r2SCAN on r2SCAN+rVV10 geometries predicts that a surface Hf atom (bonded to 6 O, and to O of the adsorbate; 1.9 Å below the adsorbate-free surface's top heavy atom) beside the adsorbed product of the step O-H* + AlMe2(OiPr) → O-AlMe(OiPr)* + CH4 on (1̄11) face of monoclinic-phase HfO₂ hydroxylated to 2.3 terminal and 2.3 bridging OH nm⁻² with 2.3 coadsorbed H₂O nm⁻² (areal coverage of 0.76 per square nanometer) (remark: the product may have lower forms) has a Bader atomic charge q(Hf) in the electronic ground state of 2.68 e and a Hf Bader charge (core-hole state, incl. hole charge) of 2.82 e.